Relaxed structures from a DFT study of interstitial Na at the C core of the Lomer edge dislocation in SiC (F-43m)

They can include metastable forms and reference structures, such as a clean host or a free molecule. Learned potentials proposed many of the starting structures, and made any amorphous part.

The defect in the dipole's cell (C280NaSi280, charge +1), relaxed in r2SCAN:
561
Lattice="15.3561 -15.482 -1.5404 15.3562 15.482 1.5401 0 0 12.3218" pbc="T T T"
Si 15.323 -13.818 0
C 13.923 -12.65 0
C 16.972 -12.725 0
Si 15.748 -9.397 0
Si 18.826 -9.447 0
Si 12.741 -9.315 0
Si 9.731 -9.201 0
C 20.43 -8.358 -0.001
C 14.279 -8.263 0
C 17.313 -8.306 0
C 8.187 -8.194 0
C 11.272 -8.205 0
Si 6.649 -5.161 0
Si 9.726 -5.161 0
Si 12.733 -5.071 0
Si 15.727 -4.991 0
Si 18.811 -4.956 -0.002
Si 21.947 -4.909 -0.007
Si 25.14 -4.909 -0.007
C 8.187 -4.177 0
C 5.178 -4.059 0
C 11.196 -4.059 0
C 14.162 -3.906 0
C 17.21 -3.862 0
C 20.332 -3.798 -0.002
C 26.756 -3.799 -0.002
C 23.544 -3.741 -0.022
Si 7.038 -1.04 0
Si 9.337 -1.04 0
Si 4.181 -0.678 0
Si 12.194 -0.678 0
Si 1.135 -0.583 0
Si 15.24 -0.583 0
Si 18.329 -0.516 -0.002
Si 28.758 -0.516 -0.002
C 15.075 -14.905 1.541
Si 14.079 -11.56 1.542
Si 17.125 -11.633 1.541
C 18.76 -10.563 1.54
C 15.667 -10.489 1.541
C 12.683 -10.369 1.542
Si 8.187 -7.18 1.541
Si 11.273 -7.184 1.541
Si 14.287 -7.195 1.541
Si 17.321 -7.196 1.54
Si 20.428 -7.215 1.54
Si 23.543 -7.22 1.54
C 6.64 -6.176 1.54
C 9.734 -6.176 1.54
C 12.778 -6.117 1.54
C 15.787 -6.083 1.54
C 18.864 -6.079 1.54
C 21.983 -6.047 1.54
Si 8.187 -3.174 1.54
Si 5.252 -3.016 1.54
Si 11.122 -3.017 1.54
Si 14.034 -2.822 1.54
Si 17.079 -2.761 1.54
Si 20.216 -2.679 1.54
Si 23.544 -2.717 1.54
Si 26.872 -2.68 1.54
C 6.772 -2.049 1.541
C 9.603 -2.049 1.54
C 3.932 -1.758 1.541
C 12.442 -1.758 1.54
C 15.456 -1.67 1.54
C 18.538 -1.61 1.54
C 28.549 -1.61 1.54
C 21.69 -1.479 1.54
C 25.397 -1.48 1.54
Na 23.544 -0.243 1.54
Si 6.236 1.434 1.54
Si 10.138 1.434 1.54
Si 3.052 1.597 1.54
Si 13.323 1.597 1.54
Si 16.407 1.664 1.54
Si 19.422 1.769 1.54
Si 27.666 1.769 1.54
Si 22.237 2.138 1.54
Si 24.85 2.138 1.54
C 8.187 2.407 1.54
C 4.78 2.654 1.54
C 11.594 2.654 1.54
C 14.759 2.757 1.54
C 17.807 2.832 1.54
C 20.683 3.063 1.54
C 26.404 3.063 1.54
C 23.544 3.345 1.54
Si 6.621 5.939 1.54
Si 9.754 5.939 1.54
Si 12.905 6.035 1.54
Si 15.982 6.085 1.54
Si 18.99 6.167 1.54
Si 22 6.281 1.54
C 8.187 7.106 1.54
C 11.301 7.124 1.539
C 14.417 7.175 1.54
C 17.452 7.219 1.54
C 20.458 7.277 1.54
Si 18.997 10.411 1.54
Si 12.92 10.525 1.539
Si 16.004 10.491 1.54
C 14.52 11.62 1.54
C 17.568 11.576 1.54
Si 15.321 -13.819 3.082
C 16.97 -12.726 3.081
C 13.922 -12.649 3.082
Si 15.748 -9.397 3.081
Si 18.826 -9.447 3.081
Si 12.741 -9.314 3.083
Si 9.731 -9.2 3.083
C 20.43 -8.358 3.082
C 14.279 -8.263 3.081
C 17.313 -8.306 3.081
C 8.187 -8.193 3.081
C 11.273 -8.205 3.081
Si 6.649 -5.16 3.081
Si 9.726 -5.16 3.081
Si 12.733 -5.071 3.081
Si 15.727 -4.99 3.081
Si 18.811 -4.956 3.082
Si 21.947 -4.909 3.088
Si 25.14 -4.909 3.088
C 8.187 -4.177 3.081
C 5.178 -4.059 3.081
C 11.196 -4.059 3.08
C 14.162 -3.906 3.081
C 17.211 -3.861 3.081
C 20.331 -3.798 3.083
C 26.756 -3.799 3.083
C 23.544 -3.741 3.103
Si 7.038 -1.04 3.081
Si 9.336 -1.04 3.08
Si 4.181 -0.678 3.081
Si 12.194 -0.678 3.081
Si 1.135 -0.583 3.081
Si 15.24 -0.583 3.081
Si 18.329 -0.515 3.083
Si 28.758 -0.515 3.082
Si 25.631 -0.35 3.122
Si 21.456 -0.35 3.122
C 5.898 0.377 3.081
C 10.476 0.376 3.081
C 2.802 0.515 3.081
C 13.573 0.515 3.081
C 16.655 0.577 3.081
C 19.735 0.682 3.086
C 27.353 0.682 3.086
C 22.691 1.095 3.1
C 24.396 1.095 3.1
Si 8.187 3.573 3.081
Si 4.907 3.758 3.081
Si 11.467 3.758 3.081
Si 14.605 3.849 3.081
Si 17.651 3.922 3.082
Si 20.6 4.113 3.087
Si 26.487 4.113 3.087
Si 23.544 4.306 3.088
C 6.596 4.78 3.081
C 9.778 4.78 3.081
C 12.971 4.919 3.081
C 16.064 4.993 3.081
C 19.047 5.112 3.082
C 22.009 5.275 3.082
C 25.078 5.275 3.082
Si 11.303 8.267 3.081
Si 14.409 8.285 3.081
Si 17.444 8.287 3.081
Si 20.458 8.298 3.081
C 9.748 9.435 3.081
C 12.867 9.402 3.081
C 15.944 9.399 3.081
C 18.953 9.365 3.081
Si 14.651 12.721 3.081
Si 17.697 12.66 3.081
C 16.275 13.812 3.081
C 15.068 -14.906 4.621
Si 14.078 -11.56 4.623
Si 17.124 -11.633 4.622
C 18.76 -10.563 4.621
C 15.666 -10.489 4.621
C 12.681 -10.371 4.622
Si 8.187 -7.179 4.621
Si 11.274 -7.183 4.621
Si 14.287 -7.194 4.621
Si 17.322 -7.196 4.622
Si 20.429 -7.213 4.624
Si 23.543 -7.218 4.623
C 6.64 -6.175 4.621
C 9.735 -6.175 4.621
C 12.779 -6.117 4.621
C 15.787 -6.082 4.621
C 18.864 -6.079 4.622
C 21.983 -6.046 4.626
Si 8.187 -3.174 4.621
Si 5.251 -3.016 4.621
Si 11.123 -3.016 4.621
Si 14.037 -2.822 4.621
Si 17.089 -2.761 4.622
Si 20.242 -2.675 4.625
Si 26.846 -2.675 4.625
Si 23.544 -2.539 4.622
C 6.771 -2.048 4.621
C 9.603 -2.049 4.621
C 3.93 -1.758 4.621
C 12.444 -1.758 4.621
C 15.461 -1.67 4.621
C 18.552 -1.611 4.62
C 28.535 -1.611 4.62
C 21.753 -1.479 4.626
C 25.334 -1.479 4.626
Si 6.235 1.434 4.621
Si 10.139 1.433 4.621
Si 3.05 1.597 4.622
Si 13.324 1.597 4.621
Si 16.41 1.663 4.623
Si 19.425 1.769 4.631
Si 27.662 1.77 4.63
Si 22.25 2.104 4.64
Si 24.837 2.104 4.64
C 8.187 2.407 4.621
C 4.78 2.654 4.621
C 11.594 2.653 4.621
C 14.76 2.756 4.621
C 17.809 2.833 4.622
C 20.695 3.054 4.624
C 26.393 3.054 4.623
C 23.544 3.333 4.625
Si 6.621 5.939 4.622
Si 9.754 5.939 4.621
Si 12.905 6.035 4.622
Si 15.983 6.085 4.622
Si 18.99 6.168 4.623
Si 22 6.282 4.623
C 8.187 7.106 4.622
C 11.301 7.124 4.622
C 14.417 7.175 4.621
C 17.452 7.219 4.622
C 20.458 7.277 4.622
Si 18.997 10.411 4.621
Si 12.92 10.525 4.623
Si 16.004 10.491 4.621
C 14.52 11.62 4.621
C 17.568 11.576 4.621
Si 15.317 -13.82 6.161
C 13.918 -12.651 6.161
C 16.969 -12.726 6.161
Si 15.748 -9.396 6.161
Si 18.826 -9.446 6.162
Si 12.74 -9.314 6.161
Si 9.731 -9.2 6.161
C 20.43 -8.358 6.163
C 14.279 -8.263 6.161
C 17.314 -8.306 6.161
C 8.187 -8.192 6.161
C 11.273 -8.204 6.161
Si 6.649 -5.16 6.161
Si 9.726 -5.16 6.161
Si 12.734 -5.07 6.161
Si 15.729 -4.989 6.161
Si 18.816 -4.953 6.162
Si 21.962 -4.884 6.162
Si 25.125 -4.884 6.162
C 8.187 -4.176 6.161
C 5.178 -4.058 6.161
C 11.197 -4.058 6.161
C 14.164 -3.906 6.161
C 17.214 -3.861 6.161
C 20.336 -3.794 6.163
C 26.751 -3.794 6.163
C 23.544 -3.691 6.159
Si 7.038 -1.04 6.161
Si 9.337 -1.04 6.161
Si 4.178 -0.678 6.161
Si 12.196 -0.678 6.161
Si 1.128 -0.583 6.162
Si 15.246 -0.583 6.161
Si 18.348 -0.515 6.162
Si 28.739 -0.515 6.162
Si 21.543 -0.36 6.168
Si 25.545 -0.36 6.168
C 5.897 0.376 6.161
C 10.477 0.376 6.161
C 2.799 0.514 6.161
C 13.575 0.514 6.161
C 16.662 0.576 6.161
C 19.757 0.675 6.162
C 27.33 0.675 6.162
C 22.724 1.07 6.162
C 24.363 1.07 6.162
Si 8.187 3.573 6.162
Si 4.907 3.758 6.162
Si 11.467 3.758 6.162
Si 14.606 3.849 6.162
Si 17.653 3.922 6.163
Si 20.604 4.108 6.165
Si 26.483 4.108 6.164
Si 23.544 4.3 6.166
C 6.596 4.78 6.162
C 9.778 4.78 6.162
C 12.971 4.919 6.162
C 16.065 4.993 6.162
C 19.05 5.111 6.162
C 22.011 5.274 6.163
C 25.076 5.274 6.162
Si 11.302 8.269 6.164
Si 14.409 8.286 6.162
Si 17.444 8.288 6.162
Si 20.457 8.299 6.162
C 9.747 9.436 6.167
C 12.867 9.403 6.163
C 15.943 9.399 6.162
C 18.952 9.365 6.161
Si 14.642 12.721 6.162
Si 17.693 12.66 6.161
C 16.269 13.812 6.161
C 15.068 -14.906 7.701
Si 14.078 -11.56 7.699
Si 17.124 -11.633 7.701
C 18.759 -10.564 7.701
C 15.666 -10.489 7.701
C 12.681 -10.371 7.7
Si 8.187 -7.179 7.701
Si 11.274 -7.183 7.701
Si 14.288 -7.194 7.701
Si 17.323 -7.195 7.701
Si 20.432 -7.208 7.701
Si 23.543 -7.212 7.701
C 6.64 -6.175 7.702
C 9.735 -6.175 7.701
C 12.779 -6.117 7.701
C 15.788 -6.082 7.701
C 18.866 -6.078 7.701
C 21.988 -6.037 7.701
Si 8.187 -3.174 7.701
Si 5.251 -3.016 7.702
Si 11.124 -3.016 7.701
Si 14.039 -2.821 7.701
Si 17.093 -2.759 7.701
Si 20.251 -2.668 7.701
Si 26.837 -2.668 7.701
Si 23.544 -2.535 7.701
C 6.771 -2.048 7.702
C 9.603 -2.049 7.701
C 3.929 -1.759 7.701
C 12.445 -1.758 7.701
C 15.464 -1.67 7.701
C 18.557 -1.611 7.701
C 28.53 -1.611 7.701
C 21.769 -1.479 7.701
C 25.318 -1.479 7.701
Si 6.235 1.433 7.701
Si 10.14 1.433 7.701
Si 3.049 1.596 7.701
Si 13.326 1.596 7.701
Si 16.414 1.662 7.701
Si 19.434 1.763 7.701
Si 27.654 1.763 7.701
Si 22.253 2.092 7.701
Si 24.834 2.091 7.701
C 8.187 2.406 7.701
C 4.779 2.653 7.701
C 11.595 2.653 7.701
C 14.762 2.756 7.701
C 17.813 2.831 7.701
C 20.699 3.05 7.701
C 26.388 3.05 7.701
C 23.544 3.326 7.701
Si 6.621 5.94 7.702
Si 9.753 5.94 7.702
Si 12.904 6.035 7.702
Si 15.982 6.085 7.702
Si 18.991 6.167 7.701
Si 22 6.282 7.701
C 8.187 7.107 7.703
C 11.3 7.124 7.703
C 14.417 7.176 7.702
C 17.452 7.219 7.702
C 20.458 7.278 7.701
Si 18.996 10.412 7.702
Si 12.915 10.529 7.702
Si 16.001 10.493 7.702
C 14.517 11.621 7.702
C 17.567 11.576 7.701
Si 15.32 -13.819 9.24
C 16.97 -12.726 9.241
C 13.922 -12.649 9.24
Si 15.748 -9.397 9.241
Si 18.826 -9.446 9.24
Si 12.741 -9.314 9.239
Si 9.731 -9.2 9.239
C 20.43 -8.358 9.24
C 14.279 -8.263 9.241
C 17.314 -8.306 9.241
C 8.187 -8.193 9.241
C 11.273 -8.205 9.241
Si 6.649 -5.16 9.242
Si 9.726 -5.16 9.242
Si 12.734 -5.071 9.241
Si 15.729 -4.989 9.241
Si 18.816 -4.953 9.24
Si 21.962 -4.884 9.241
Si 25.125 -4.884 9.241
C 8.187 -4.177 9.242
C 5.178 -4.058 9.242
C 11.197 -4.059 9.242
C 14.164 -3.906 9.241
C 17.214 -3.861 9.241
C 20.336 -3.794 9.24
C 26.751 -3.794 9.24
C 23.544 -3.691 9.243
Si 7.038 -1.04 9.242
Si 9.337 -1.04 9.241
Si 4.178 -0.678 9.242
Si 12.196 -0.678 9.241
Si 1.128 -0.583 9.241
Si 15.246 -0.583 9.241
Si 18.348 -0.515 9.24
Si 28.739 -0.515 9.24
Si 21.543 -0.36 9.234
Si 25.544 -0.36 9.234
C 5.897 0.376 9.242
C 10.477 0.376 9.242
C 2.799 0.514 9.242
C 13.575 0.514 9.242
C 16.662 0.576 9.242
C 19.757 0.675 9.241
C 27.33 0.675 9.241
C 22.724 1.07 9.24
C 24.362 1.07 9.24
Si 8.187 3.573 9.242
Si 4.907 3.758 9.241
Si 11.467 3.758 9.241
Si 14.606 3.849 9.241
Si 17.653 3.922 9.24
Si 20.604 4.108 9.238
Si 26.483 4.108 9.238
Si 23.544 4.3 9.237
C 6.596 4.78 9.242
C 9.778 4.78 9.242
C 12.971 4.918 9.241
C 16.065 4.992 9.241
C 19.05 5.111 9.241
C 22.011 5.274 9.24
C 25.076 5.274 9.24
Si 11.298 8.274 9.242
Si 14.408 8.287 9.242
Si 17.443 8.288 9.241
Si 20.457 8.299 9.241
C 9.742 9.445 9.242
C 12.865 9.404 9.242
C 15.942 9.4 9.241
C 18.952 9.365 9.241
Si 14.638 12.723 9.242
Si 17.692 12.661 9.242
C 16.267 13.812 9.242
C 15.075 -14.905 10.782
Si 14.079 -11.56 10.78
Si 17.125 -11.633 10.781
C 18.76 -10.563 10.781
C 15.667 -10.489 10.781
C 12.683 -10.37 10.78
Si 8.187 -7.18 10.782
Si 11.273 -7.184 10.781
Si 14.287 -7.195 10.781
Si 17.322 -7.196 10.781
Si 20.429 -7.213 10.779
Si 23.543 -7.218 10.78
C 6.64 -6.176 10.782
C 9.734 -6.176 10.782
C 12.778 -6.117 10.782
C 15.787 -6.083 10.781
C 18.864 -6.079 10.78
C 21.983 -6.046 10.776
Si 8.187 -3.174 10.782
Si 5.251 -3.016 10.782
Si 11.123 -3.017 10.782
Si 14.037 -2.822 10.782
Si 17.089 -2.761 10.781
Si 20.242 -2.675 10.778
Si 26.845 -2.675 10.778
Si 23.544 -2.539 10.781
C 6.772 -2.048 10.782
C 9.603 -2.049 10.782
C 3.931 -1.758 10.782
C 12.444 -1.758 10.782
C 15.461 -1.67 10.782
C 18.552 -1.611 10.782
C 28.535 -1.611 10.782
C 21.753 -1.479 10.776
C 25.334 -1.479 10.776
Si 6.235 1.433 10.782
Si 10.139 1.433 10.782
Si 3.05 1.597 10.781
Si 13.324 1.597 10.781
Si 16.41 1.663 10.78
Si 19.425 1.769 10.772
Si 27.662 1.769 10.772
Si 22.25 2.104 10.762
Si 24.837 2.104 10.762
C 8.187 2.406 10.782
C 4.78 2.654 10.782
C 11.594 2.653 10.782
C 14.76 2.756 10.782
C 17.809 2.833 10.78
C 20.695 3.054 10.779
C 26.392 3.054 10.779
C 23.544 3.333 10.777
Si 6.621 5.94 10.781
Si 9.753 5.94 10.781
Si 12.904 6.035 10.781
Si 15.982 6.085 10.781
Si 18.99 6.168 10.78
Si 22 6.282 10.779
C 8.187 7.107 10.78
C 11.3 7.124 10.78
C 14.417 7.175 10.781
C 17.452 7.219 10.781
C 20.458 7.277 10.781
Si 18.996 10.411 10.782
Si 12.915 10.529 10.781
Si 16.001 10.492 10.782
C 14.517 11.621 10.782
C 17.567 11.576 10.782
Si 21.456 -0.35 12.28
Si 25.631 -0.35 12.281
C 5.898 0.376 12.322
C 10.476 0.376 12.322
C 2.802 0.515 12.322
C 13.572 0.515 12.322
C 16.655 0.577 12.322
C 19.735 0.682 12.316
C 27.353 0.682 12.316
C 22.69 1.095 12.303
C 24.396 1.095 12.303
Si 8.187 3.573 12.322
Si 4.907 3.758 12.322
Si 11.467 3.758 12.322
Si 14.605 3.849 12.321
Si 17.651 3.922 12.32
Si 20.6 4.113 12.316
Si 26.487 4.113 12.316
Si 23.544 4.306 12.314
C 6.596 4.78 12.322
C 9.778 4.78 12.321
C 12.971 4.919 12.321
C 16.064 4.992 12.322
C 19.047 5.112 12.32
C 22.009 5.275 12.32
C 25.078 5.275 12.32
Si 11.302 8.269 12.319
Si 14.409 8.286 12.321
Si 17.444 8.287 12.322
Si 20.457 8.298 12.322
C 9.747 9.436 12.317
C 12.867 9.403 12.321
C 15.943 9.399 12.322
C 18.952 9.365 12.322
Si 14.642 12.721 12.321
Si 17.693 12.66 12.322
C 16.269 13.812 12.322
